Computed values

Crystal & System & Functional & Remark & Result \\
\hline
substitutional B on the Si site at the CoSi₂(111)/3C-SiC(111) coincidence interface (both sides Si-terminated) & 1.10 nm² of interface per solute atom, surface cell ratio 9:13, relative rotation 13.9°, residual SiC strain 1.5% / 1.5% & DFT-r2SCAN & this method missed its lab check; an idealized interface, with no sites tried inside the SiC; includes a transfer of charge that parted faces wouldn't have & effect of solute on work of separation, per solute atom, Rice-Wang (positive = cohesion-enhancing, negative = embrittling), SiC-side fracture surface carrying the solute 0.84 eV; change in work of separation per unit area, solute on the SiC fracture surface 0.12 J/m² \\
interstitial H in the Pd(111) subsurface & 1.7 × 10¹⁴ H atoms/cm², most stable position in the 2.15–4.3 Å depth range & RPBE on rescaled rev-vdW-DF2 geometries & the same calculation in rev-vdW-DF2 missed its lab check on pure metals & hydrogen absorption energy E_abs referenced to gas-phase 1/2 H₂ (negative values are exothermic) 0.06 eV; energy referenced to hydrogen adsorbed on the surface 0.49 eV \\
bare tetragonal SrTiO3(001), TiO2-ended & - & HSE06//r2SCAN+rVV10 & the real surface's reconstruction is left out; a thin slab's edges, which may be those of its other face & vacuum-aligned VBM energy -6.16 eV; EC relative to E_vac -3.30 eV \\
reaction IrO(Cp)* → Ir(Cp)* + O* on Ir(211) & - & harmonic transition-state theory on optB88-vdW//rev-vdW-DF2 & the same calculation in rev-vdW-DF2 missed its lab check on barriers & lg(k_fwd/s⁻¹) at 200 °C 9.3; lg(k_fwd/s⁻¹) at 300 °C 9.9; lg(k_fwd/s⁻¹) at 400 °C 10.3; log10 of the site-normalized backward rate constant in s⁻¹ at unit coverages, 300 °C 1.6 \\
reaction NiCp2* → Ni(cyclo[CCHCHCHCH])(Cp)* + H* on Ni/Si-terminated NiSi(111) precovered with 2.6 H per nm² & in-plane cell area 1.54 nm² & RPBE//rev-vdW-DF2 & - & barrier height from the adsorbed reactant to the transition state 1.04 eV; change in apparent activation energy relative to the clean surface, both measured from the gas phase 0.34 eV \\
amorphous In-Zn-O with In:Zn = 1:3 & H atom (neighbours Zn at 1.85 Å (which has 4 O), Zn at 1.98 Å (4 O), In at 2.35 Å (5 O); nearest O at 2.22 and 2.36 Å) with the most spin in its sphere at interstitial H (charge 0; as H on metal; nearest metals Zn at 1.8 Å, Zn at 2.0 Å, In at 2.3 Å, In at 3.0 Å and Zn at 3.1 Å) & DFT-r2SCAN & a learned potential made the glass; the structure isn't a minimum in HSE06; this form is never the stable one in HSE06 & isotropic hyperfine constant A_iso of ¹H 854 MHz; smallest-magnitude eigenvalue of the ¹H hyperfine matrix 850 MHz; principal hyperfine parameter Aii of ¹H (second largest in magnitude) 854 MHz; principal hyperfine parameter Aii of ¹H (largest in magnitude) 858 MHz \\
am-InGaZnO₄ & H atom (neighbours Zn at 1.59 Å (which has 3 O), In at 1.93 Å (5 O); nearest O at 2.67 and 2.70 Å) at interstitial H (charge -1; as H on metal; nearest metals Zn at 1.6 Å, In at 1.9 Å, Zn at 2.6 Å, Ga at 3.0 Å and In at 3.3 Å) & HSE06 on r2SCAN geometries & such values missed their lab check, which had only other elements; a learned potential made the glass; usually not the lowest form at this charge & quadrupolar coupling C_Q(²H) 0.079 MHz; electric field gradient asymmetry parameter 0.18 \\
t-ZrO₂ (110) slab in vacuum (P42/nmc, 6 cation layers) & Miller indices based on a 3.6 × 3.6 × 5.2 Å unit cell, each surface carrying 2 extra O in peroxide form per 26 Å² cell & r2SCAN+rVV10 & not checked against measurements & surface relaxation of the metal-layer spacing d_1,2 compared with the bulk crystal (first layer outermost, mean of both surfaces) -0.6 %; surface relaxation of the metal-layer spacing d_2,3 compared with the bulk crystal (first layer outermost, mean of both surfaces) 0.0 %; surface relaxation of the metal-layer spacing d_3,4 compared with the bulk crystal (first layer outermost, mean of both surfaces) 0.0 % \\
the first intermediate in the aqueous oxidation of the Ge-Si bond of GeH(SiH3)F-SiH3 (a cluster model of SiGe) by H2O2 & 3 further explicit waters, etchant at 1 mol/L, multistep oxidation; at this point: with the bond whole & B3LYP-D4/C-PCM & - & Ge(central)–Si(leaving) bond length 2.670 Å \\
gaseous HfF(NH3) & name: amminefluorohafnium & B2GP-PLYP-D3(BJ)//ωB97X-D3(BJ) & not checked against measurements; a ground state's spin is unsure; more diffuse functions might bind the anion more & adiabatic electron affinity (AEA) 0.12 eV; VDE of the anion 0.12 eV \\
LaCl₃ (101̄0) surface & reaction La* + 3 Cl* + 2 Hacac(g) → La vacancy + LaCl(acac)2(g) + 2 HCl(g) at a top La atom (originally bonded to 8 Cl), surface area of 1.96 nm² per cell & ωB97M-V//r2SCAN+rVV10 & r2SCAN+rVV10 missed its lab check on which materials etch & overall reaction energy per atom removed 4.37 eV \\
otherwise hydrogen-terminated Si(001) 2x1 surface & reaction SiH3CH3(g) → SiH2CH3* + H* (dissociative adsorption) at neighbouring atoms of two dimers in one row (bare Si and bare Si), A = 2.36 nm² per surface cell & transition-state theory on r2SCAN+rVV10 & this method missed its lab check on barriers & base-10 logarithm of the rate constant (s⁻¹) at 800 °C, with the adsorbed state as the initial state 11.9 \\